First-principles data

formula, space group, case, method, remark, result
BPSG with an atomic ratio B:P:Si = 3:2:14 (modeled as Si28B6P4O75), -, "reaction B-O + NH3 → B-NH2 + H-O of one molecule with one B-O bond, at one 1.37 Å bond picked for a low transition state, with the attacked B bonded to 3 O, and the leaving O to 1 B and 1 Si at an angle of 144° to the bond, at the transition state", r²SCAN+rVV10, the glass is a bond-switching model; other bonds change too; the highest of 3 saddles, leaving-group distance d(B–O_lg) at the attacked B 2.25 angstrom; distance of the molecule's nitrogen atom from the attacked boron atom 1.56 angstrom; distance between the N of the molecule and the transferred H 1.03 angstrom; distance of the transferred hydrogen atom from the leaving oxygen atom 2.15 angstrom
low-density non-crystalline InGaZnO4 (mass density 4.75 g/cm³), -, "In atom (with a share of the trapped electrons; neighbours O at 2.04, 2.10 and 2.10 Å; nearest metal Zn at 2.79 Å; 1.73 Å from the defect) at an O vacancy (charge 0; the missing O was bonded to 2 In and 1 Ga; nearest metals In at 1.7 Å, Ga at 1.7 Å, In at 1.8 Å, Zn at 3.4 Å and In at 3.8 Å)", HSE06 ΔSCF on r²SCAN geometries, not checked against measurements; a learned potential made the glass, In 3d core-level binding energy shift relative to the In average in the defect-free film -0.18 eV
amorphous SiO2 with 4.1 OH/nm², -, "reaction [CH3O3S]* + Mo(CO)6 → [CH3O3S]Mo(CO)5* + CO at a full inhibitor layer of methanesulfonic acid (bound by MeSO3H + OH* → CH3SO3* + H2O; 3.4 per nm²), 1.45 nm² supercell", ωB97M-V//r²SCAN+rVV10, not checked against measurements; one patch of a glass that a learned potential made; the slab has a lower form, "transition-state level, with the zero of energy at the separated reactants 0.77 eV; activation barrier from the adsorbed state 1.44 eV; ΔE_r for forming the adsorbed products from the non-interacting reactants 0.25 eV; reaction energy from the separated reactants to the separated products 0.44 eV"
isolated Ru adatom on Ru(0001) with in-surface Ni at a concentration of 1/4 ML, -, -, transition-state theory on r²SCAN+rVV10, not checked against measurements; the added element's arrangement is assumed, single-path hopping rate in the most favourable direction at 25 °C 6.5 s⁻¹; single-path hopping rate in the most favourable direction at 100 °C 1600 s⁻¹; single-path hopping rate in the most favourable direction at 250 °C 870000 s⁻¹; single-path hopping rate in the most favourable direction at 400 °C 2.8e+07 s⁻¹
4H-carborundum, -, "Cl substituting for C complexed with a Si vacancy, 4H polytype, charge -1, on the Si site with 4 C at 1.88 to 1.89 Å and the C site with 4 Si at 1.88 to 1.90 Å, atom: Cl with 3 Si at 2.26 to 2.30 Å, part of the defect", r²SCAN ΔSCF, "such values missed their lab check, which had only other elements", "Cl 2p binding energy minus that of chlorine substituting for carbon in charge state +3 -2.23 eV; initial-state term of ΔE_B(Cl 2p) (reference: Cl on the C site, defect charge +3) -2.16 eV; final-state contribution to the Cl 2p core-level shift relative to Cl on the C site in charge state +3 -0.07 eV"
SiF4 on clean monoclinic HfO2(-111), -, "coverage 0.76 per nm², reacted: split into SiF3 (on Hf and O) and F (on Hf), 1 Si-F bond opened", HSE06-D3//r²SCAN+rVV10, not checked against measurements; other products may be lower, E_ads for reactive adsorption from the gas phase (negative if exothermic) -2.27 eV
diamond cubic Si, Fd-3m, "Cd on Si's site, charge 0, spin 1, about C3v symmetry, nucleus: Si with 4 Si at 2.35 to 2.36 Å, 3.71 Å from the atom with the most spin, mean of 3 alike", r²SCAN on HSE06 geometries, the ground state is unsure, integrated spin magnetization in the atom's Voronoi volume 0.024 electrons
loss of Br⁻ from SBr2 on gas-phase electron attachment to leave neutral SBr, -, -, CCSD(T)//ωB97X-D3(BJ), not checked against measurements, 0 K thermochemical limit for the reaction -1.25 eV
bare α-Al2O3(0001), -, "Mo atom (in F4Mo; bonded to 4 F, and to 3 O of the surface) of reacted MoF6 (split into F4Mo (on Al and O) and 2 × F (on Al)), coverage 0.73 per nm²", r²SCAN ΔSCF on r²SCAN+rVV10 geometries, "its lab check passed, but had no case like this; its calibration, in a metal, may not carry over; other products may be lower; less sure, as electrons probably drifted into a level that the hole pulls down; functionals disagree widely; less sure for a transition metal in a compound", binding energy E_b of the molybdenum 3d5/2 level with respect to the vacuum level of the surface without adsorbates (calibrated to one measured line) 239.28 eV
CCHCHCC adsorbed on the Mo(110) surface, -, -, r²SCAN+rVV10//rev-vdW-DF2, the same calculation in rev-vdW-DF2 missed its lab check, formation energy relative to CH4(g) and H2(g) 4.49 eV